Simulation summary

At the r²SCAN+rVV10 level, MoCrGaTe4 (space group P4/nmm) shows a density of 6.08 g/cm³, an energy above competing phases of 326 meV/atom, a cohesive energy of 3.32 eV/atom and a states at Fermi level of 0.46 per eV per atom.
At the r²SCAN level, Re4MoWC4 (space group P-6m2) shows a density of 16.10 g/cm³, an energy above competing phases of 16 meV/atom, a cohesive energy of 7.52 eV/atom and a states at Fermi level of 0.25 per eV per atom.
According to r²SCAN+U, VTmO3 (space group Pnma) has a density of 8.17 g/cm³ and an energy above competing phases of -33 meV/atom.
According to r²SCAN, W3PtCaO12 (space group R-3) has a density of 5.11 g/cm³, an energy above competing phases of 100 meV/atom and a cohesive energy of 5.98 eV/atom.
According to r²SCAN, W4Zn3 (space group C2/m) has a density of 14.35 g/cm³, an energy above competing phases of 25 meV/atom, a cohesive energy of 5.16 eV/atom and a states at Fermi level of 0.32 per eV per atom.
At the r²SCAN level, MnLa2PN2 (space group P4/mmm) shows a density of 6.28 g/cm³ and a cohesive energy of 5.38 eV/atom.
At the r²SCAN level, Cr8B (space group Cmcm) shows a density of 6.66 g/cm³, an energy above competing phases of 24 meV/atom, a cohesive energy of 3.86 eV/atom and a states at Fermi level of 0.24 per eV per atom.
According to r²SCAN, MgTaO3 (space group P-1) has a density of 7.60 g/cm³, an energy above competing phases of 101 meV/atom and a cohesive energy of 6.53 eV/atom.
According to r²SCAN, MoCaSrTe4 (space group Pnma) has a density of 4.45 g/cm³, an energy above competing phases of 284 meV/atom and a cohesive energy of 3.63 eV/atom.
According to HSE06, Cu2TbAg6K5F32 (space group P2) has a density of 3.74 g/cm³ and an energy above competing phases of 22 meV/atom.
According to r²SCAN, V2FeIr (space group Ama2) has a density of 10.99 g/cm³, a cohesive energy of 5.66 eV/atom and a states at Fermi level of 0.984 per eV per atom.
According to r²SCAN+rVV10, Zn3Sb2P4 (space group Pna21) has a density of 4.51 g/cm³, an energy above competing phases of 58 meV/atom and a cohesive energy of 2.93 eV/atom.
According to r²SCAN+rVV10, Pt2GaSe5F (space group C2/m) has a density of 7.59 g/cm³, an energy above competing phases of 46 meV/atom and a cohesive energy of 4.11 eV/atom.
According to r²SCAN, ZnAgCoMoVSi (space group P1) has a density of 8.39 g/cm³ and an energy above competing phases of 105 meV/atom.
At the r²SCAN+rVV10 level, ZrTa2O7 (space group P21/c) shows a density of 7.95 g/cm³, an energy above competing phases of 21 meV/atom and a cohesive energy of 7.57 eV/atom.
According to HSE06+D3, VGa2CoTe6 (space group P-3m1) has a density of 6.44 g/cm³.
According to r²SCAN+rVV10, BaTe (space group Immm) has a density of 5.61 g/cm³, an energy above competing phases of 129 meV/atom and a cohesive energy of 4.33 eV/atom. Experimentally, BaTe (Fm-3m) has a density of 5.13 g/cm³ (298 K) and a cohesive energy of 707 kJ/mol (heats of formation).
At the r²SCAN+rVV10 level, Sn2SiO4 (space group P2) shows a density of 5.14 g/cm³, an energy above competing phases of 37 meV/atom and a cohesive energy of 5.42 eV/atom.
According to r²SCAN, Cr2VC2 (space group Cmcm) (NM calculation) has a density of 6.52 g/cm³, a cohesive energy of 5.49 eV/atom and a states at Fermi level of 0.705 per eV per atom.
At the r²SCAN level, Be4BP (space group I41/amd) shows a density of 2.24 g/cm³, an energy above competing phases of 38 meV/atom and a cohesive energy of 4.27 eV/atom.
At the r²SCAN level, GaYO2 (space group P3m1) shows a density of 5.53 g/cm³, an energy above competing phases of 87 meV/atom and a states at Fermi level of 0.06 per eV per atom.
At the r²SCAN level, FeYSi (space group Pnma) shows a density of 5.31 g/cm³, an energy above competing phases of 79 meV/atom, a cohesive energy of 5.01 eV/atom and a states at Fermi level of 0.39 per eV per atom.
According to r²SCAN+rVV10, tungsten ditelluride (WTe2) (space group Pnnm) has a density of 10.23 g/cm³, a cohesive energy of 4.33 eV/atom and a states at Fermi level of 0.321 per eV per atom. In the lab, WTe2 (orthorhombic, Pmn21) shows a density of 9.51 g/cm³.
According to r²SCAN, AlRu4MnB2 (space group R-3m) has a density of 8.80 g/cm³, an energy above competing phases of 188 meV/atom, a cohesive energy of 5.78 eV/atom and a states at Fermi level of 0.71 per eV per atom.
According to r²SCAN+rVV10, SnMgO (space group I4/mmm) has a density of 5.34 g/cm³, an energy above competing phases of 270 meV/atom, a cohesive energy of 4.46 eV/atom and a states at Fermi level of 0.21 per eV per atom.
At the r²SCAN level, Be3TiZr2Si3 (space group P-62m) shows a density of 4.51 g/cm³, an energy above competing phases of 39 meV/atom, a cohesive energy of 5.29 eV/atom and a states at Fermi level of 0.14 per eV per atom.
At the r²SCAN level, Ir2SrO5 (space group Pm) shows a density of 9.61 g/cm³, an energy above competing phases of 93 meV/atom, a cohesive energy of 5.20 eV/atom and a states at Fermi level of 0.25 per eV per atom.
According to r²SCAN, lithium iron nitride (Li3FeN2) (space group Pmma) has a density of 3.26 g/cm³, an energy above competing phases of 33 meV/atom and a cohesive energy of 3.70 eV/atom.
According to r²SCAN, NbPdO4 (space group P2/c) has a density of 6.22 g/cm³, an energy above competing phases of 54 meV/atom, a cohesive energy of 5.49 eV/atom and a states at Fermi level of 0.06 per eV per atom.
At the r²SCAN+rVV10 level, RhGa3P2 (space group Cm) shows a density of 5.74 g/cm³, an energy above competing phases of 49 meV/atom, a cohesive energy of 4.21 eV/atom and a states at Fermi level of 0.11 per eV per atom.
According to r²SCAN+rVV10, Ni2Sb2Se5 (space group C2/m) has a density of 6.28 g/cm³, an energy above competing phases of 54 meV/atom and a cohesive energy of 3.49 eV/atom.
At the r²SCAN+rVV10 level, CdAl3Sb5 (space group I41/a) shows a density of 4.72 g/cm³, an energy above competing phases of 30 meV/atom and a cohesive energy of 3.10 eV/atom.